Simulation summary

When the reaction H2O2* → 2 OH* on Ir(111) precovered with 2.5 Me-amd per nm² (1.61 nm² cell, Me-amd: N,N'-dimethylacetamidinate) is calculated with rev-vdW-DF2 (remark: this method missed its lab check on clean surfaces' barriers; any barrier to entering the layer is left out), the energy of the activated complex relative to the reactant in the gas phase is -0.73 eV. We ran rev-vdW-DF2 on the reaction Rh(C2H4)2(acac)* → Rh(CH3C(O)CHC(CH2)O)(C2H4)2* + H* on Rh(111) precovered with 11.4 Al per nm² (1.57 nm² cell, acac: acetylacetonate) (remark: this method missed its lab check on clean surfaces' barriers; the layer has a lower arrangement that the search missed; the barrier may be far too high, as the path may not begin at the reactant's lowest pose; the surface itself rearranges; the search may have missed a lower arrangement of the layer) and found that its energy of the activated complex relative to the reactant in the gas phase is -2.65 eV. We ran RPBE//rev-vdW-DF2 on Br transfer to the surface (MoBr₄* → MoBr₃* + Br*) on the Si-terminated Mo₃Si(110) slab with a preadsorbed Cl layer of 7.4 atoms nm⁻² (slab cell with a surface area of 1.35 nm²) (remark: the layer rearranges into a higher form than its reference, and a lower one may exist; any barrier to entering the layer is left out) and found that its energy of the activated complex relative to the reactant in the gas phase is 0.85 eV. We ran r2SCAN+rVV10//rev-vdW-DF2 on the reaction Ti(N(CH3)2)3(Cp)* → Ti(CH3NCH2)(N(CH3)2)2(Cp)* + H* on Si/Ti-terminated C54-TiSi2(131) (axes a < b < c) (remark: the same calculation in rev-vdW-DF2 missed its lab check; the barrier may be too low, as DFT didn't follow the whole path) and found that its energy of the activated complex relative to the reactant in the gas phase is -1.01 eV. When the reaction Ni(iPr-dad)2* → Ni(CH3CH(CH3)NCHCHNC(CH3)CH3)(iPr-dad)* + H* on Ni/Si-terminated NiSi(111) precovered with 2.6 H per nm² (1.54 nm² cell, iPr-dad: 1,4-diisopropyl-1,4-diazabutadiene) is calculated with RPBE//rev-vdW-DF2 (remark: any barrier to entering the layer is left out), the energy of the activated complex relative to the reactant in the gas phase is 1.11 eV. We ran rev-vdW-DF2 on the reaction TiCpCl3* → TiCl3* + (Cp)* on Al-terminated γ-TiAl(110) precovered with 19.0 Ti per nm² (slab cell with a surface area of 1.37 nm²) (remark: this method missed its lab check on clean surfaces' barriers; the barrier may be far too high, as the path may not begin at the reactant's lowest pose; the surface itself rearranges; the layer rearranges into a lower form than its reference; the path may rise further; only an estimate, as no saddle converged) and found that its energy of the activated complex relative to the reactant in the gas phase is -5.22 eV. We ran rev-vdW-DF2 on the reaction SiH3CH3* → SiH2CH3* + H* on Si-terminated tetragonal MoSi2(112) precovered with 4.0 PF3 per nm² (1.24 nm² cell) (remark: this method missed its lab check on clean surfaces' barriers; the layer has a lower arrangement that the search missed; the surface itself rearranges; counts from the reactant's rearranged layer; the top may be too high, as its layer is in a higher form than the reactant's; the search may have missed a lower arrangement of the layer; only an estimate, as no saddle converged) and found that its energy of the activated complex relative to the reactant in the gas phase is 0.44 eV. When the reaction Al(CH3)2Cl* → Al(CH3)Cl* + CH3* on Al/Ni-terminated NiAl(110) precovered with 3.0 (EtCp) per nm² (1.64 nm² cell) is calculated with rev-vdW-DF2 (remark: this method missed its lab check on clean surfaces' barriers), the energy of the activated complex relative to the reactant in the gas phase is 0.60 eV. We ran optB88-vdW//rev-vdW-DF2 on H transfer from adsorbed CH₃CH₂OH to the surface, leaving adsorbed CH₂CH₂OH, on Ru(0001) already bearing 1.9 MeCp ligands per square nanometer (slab cell with a surface area of 1.59 nm²) (remark: the same calculation in rev-vdW-DF2 missed its lab check on clean surfaces' barriers; any barrier to entering the layer is left out) and found that its energy of the activated complex relative to the reactant in the gas phase is 0.21 eV. When the reaction MoI4* → MoI3* + I* on Mo(110) precovered with 10.7 NH per nm² (1.12 nm² cell) is calculated with optB88-vdW//rev-vdW-DF2 (remark: the same calculation in rev-vdW-DF2 missed its lab check on clean surfaces' barriers; the barrier may be far too high, as the path may not begin at the reactant's lowest pose; the layer rearranges into a higher form than its reference, and a lower one may exist), the energy of the activated complex relative to the reactant in the gas phase is -2.35 eV. When Cl transfer to the surface (Al(CH₃)₂Cl* → Al(CH₃)₂* + Cl*) on the Al-terminated RuAl(100) slab with a preadsorbed F layer of 13.0 atoms nm⁻² (slab cell with a surface area of 1.07 nm²) is calculated with r2SCAN+rVV10//rev-vdW-DF2 (remark: the same calculation in rev-vdW-DF2 missed its lab check on clean surfaces' barriers; the layer rearranges into a higher form than its reference, and a lower one may exist; any barrier to entering the layer is left out), the energy of the activated complex relative to the reactant in the gas phase is -1.29 eV. We ran RPBE//rev-vdW-DF2 on dissociation of adsorbed C₂H₂ into 2 CH* on Al/Co-terminated CoAl(110) precovered with 4.4 AlCl nm⁻² (slab cell with a surface area of 0.91 nm²) (remark: the barrier may be too high, as the path starts above the reactants' lowest state; any barrier to entering the layer is left out) and found that its energy of the activated complex relative to the reactant in the gas phase is -0.44 eV.